DFT results

| Compound | Space group | System | Functional | Elastic strain energy [meV per atom] | Shear stress σs [GPa] |
|---|---|---|---|---|---|
| GeSi3 | P-4m2 | +1.5% shear strain between [110] and [001] | LDA | 1.064 | 1.111 |